With PBEsol+SOC, we obtain for Ni2AuAg (Fm-3m) a total magnetic moment per atom of 0.11 μB/atom.